Simulation summary

## GaBNAs [P3m1]
rev-vdW-DF2 results
volume: 14 Å^3/atom

## Ti-Au compound TiAu [Pm-3m], in the TiPd lattice
PBE results
magnetic moment per atom: 0.3 μ_B/atom

## ZrHfSi2 [Pm]
PBEsol results
average Hf-site bond length (7 nearest neighbors): 2.745 Å

## rutile-type iron difluoride, +2% (001) biaxial strain, out-of-plane dimension fixed
PBE results
remark: doubtful: it relaxed to a cell whose proportions differ from the given one's by over 8%
maximum spin magnetic moment on a single atom: 3.520 μB
E_strained − E_unstrained: 5.358 meV per atom
average in-plane stress (σxx + σyy)/2 (tensile > 0): 3.756 GPa
experiment: unstrained FeF2 (P42/mnm): ordered moment = 4 μB (for Fe, 23 K)

## Ti-Mo-Co-Pt compound TiMoCoPt [F-43m]
EAM (force field) results
remark: not the ground state
G_VRH: 40.62 GPa
Young's modulus E in the Hill approximation: 112.7 GPa
elastic stiffness c11: 187.4 GPa
elastic stiffness c12: 156.9 GPa
elastic stiffness c44: 76.46 GPa
polycrystalline Poisson's ratio ν (Hill average): 0.388

## CsCl-type CoHf, pressurized to 12 GPa
PBEsol results
remark: not the ground state
calculated electronic band gap: 0.0 eV

## ordered InSb₀.₅P₀.₅ [P-4m2]
revPBE results
min. optical phonon freq. at Γ (imag. as negative): 49.90 cm⁻¹

## ordered Sc₀.₂₅In₀.₂₅Al₀.₅N [P3m1]
PET-OMAD-S (machine-learned potential) results
G_VRH: 64.68 GPa
Young's modulus E in the Hill approximation: 171.2 GPa
elastic stiffness c11: 260.1 GPa
elastic stiffness c12: 113.5 GPa
elastic stiffness c13: 111.2 GPa
elastic stiffness c33: 264.7 GPa

## aluminum gallium nitride AlGa₂N₃ [Imm2], (001) in-plane biaxial strain of +1%
PET-OMat-S (machine-learned potential) results
volume: 11 Å^3/atom

## indium gallium aluminum nitride In₂Ga₃AlN₆ [Cm]
GFN1-xTB (tight binding) results
G_VRH: 41.51 GPa
Young's modulus E in the Hill approximation: 108.1 GPa
polycrystalline Poisson's ratio ν (Hill average): 0.302
theoretical Vickers hardness (Hv, empirical model): 6.268 GPa
polycrystalline longitudinal elastic wave velocity vl: 5.206 km s⁻¹
polycrystalline transverse sound velocity: 2.774 km s⁻¹

## CaTiO3 [Pm-3m], on the lattice of SrTiO3
PBEsol results
remark: without LO-TO splitting
highest Γ-point phonon frequency: 540 cm⁻¹

## ordered Ti₀.₇₅Zr₀.₂₅O₂ [Pm]
PBEsol results
calculated lowest direct band-gap energy E_dir: 3.163 eV